First-principles data

| Formula | Space group | Case | Method | Remark | net spin moment [Bohr magnetons per atom] |
|---|---|---|---|---|---|
| Mn2AgSnSe4 | I-42m | - | DFT-LDA | - | 0.00 |
| CrSeBr | C2/m | FM configuration | HSE12 | - | 1.00 |
| MnRu | Pm-3m | - | PBEsol+SOC | - | 1.52 |
| CoB2O4 | C2/c | AFM ↑↑↓↓ | r2SCAN meta-GGA | - | 0.00 |
| Mn2HgS2Te | Imm2 | - | HLE16 | not the ground state | 1.67 |
| K2CaMnV2O8 | P-3m1 | - | DFT (PBEsol) | - | 0.36 |
| MgMnO3 | Cmcm | - | LDA+U | not the ground state | 0.60 |
| CaScMn2Ge2 | P-3m1 | spins parallel | BEEF-vdW | - | 1.03 |
| Fe6TlGe | P4/mmm | - | r2SCAN meta-GGA | - | 1.95 |
| Re7Fe | Fm-3m | - | WC | - | 0.10 |
| Ni2Fe3Co2 | R3m | - | DFT (PBEsol) | - | 1.23 |
| Y2Co4SiGe | Amm2 | spins alternating (100) planes | DFT (PBEsol) | - | 0.05 |
| IrCo2Si2 | P3m1 | - | BEEF-vdW | - | 0.20 |
| wolframite-type MoNiO4 | - | moments aligned ↑↑↓ | HSE06 hybrid DFT | - | 0.11 |
| Ag8Ti | I4/mmm | - | vdW-DF-cx | - | 0.15 |
| Fe5Pt4Pd | Pmmm | - | r2SCAN meta-GGA | - | 1.80 |
| GdRbSeS | P2/m | - | DFT-LDA | - | 1.75 |
| UNiSb2 | P4/nmm | - | r2SCAN meta-GGA | not the ground state | 0.55 |
| Rh3Cr | Pm-3m | (001) biaxial strain, ε = +2% | DFT-LDA | - | 0.28 |
| NiPdPt2Co2 | P4mm | - | BLYP | - | 0.91 |
| Mn5WHf4 | P4/mmm | - | DFT (PBEsol) | doubtful | 0.18 |
| Co5Fe2 | C2/m | - | r2SCAN meta-GGA | - | 2.02 |
| murdochite-type MnMg6O8 | - | - | PBE0-1/3 | - | 0.20 |
| VClBr3 | Pmn21 | at 0.5 GPa | r2SCAN+D3(BJ) | - | 0.20 |
| WVS2Se2 | P-3m1 | - | r2SCAN+D3(BJ)-ATM | - | 0.16 |
| Fe2Co7Pt3 | Cm | on the lattice of Fe2Co7Ni3 | HSE12s | - | 1.79 |
| InMoMg2O6 | R3 | - | DFT (PBEsol) | - | 0.10 |
| InPt4Mn3 | I4/mmm | - | DFT (PBEsol) | not the ground state | 1.59 |
| Mn3Cu3Se8 | R-3m | spins parallel | TASK | - | 0.64 |
| ReCl6 | P-31m | -2% biaxial strain in the (0001) plane | PBEsol+SOC | - | 0.08 |
| Ni5Cu7 | P3m1 | +1.2% biaxial strain in the (0001) plane | DFT (PBEsol) | - | 0.15 |
| Ni9Co2Fe | P4/mmm | - | PBEsol+SOC | - | 0.94 |